MgPd2Al (Fm-3m) was studied in HSE06 (remark: doubtful: it includes the strain energy of another functional's geometry), where its E_f equals -0.98 eV/atom.

Within r²SCAN+rVV10, tetragonal FeRh2In intermetallic (#123) (-4.5% axial strain along [100] at fixed cross-section) is found to have a density of states within about 0.2 eV of the Fermi energy of 0.488 states/eV per atom, a Fermi-surface average of vF of 3.913 10⁵ m/s, a spin polarization around the Fermi energy of -43.02 %, a largest atomic spin magnetic moment of 3.424 Bohr magnetons, a strain energy per atom of 24.09 meV atom⁻¹ and a uniaxial normal stress (compression negative) of -13.32 GPa.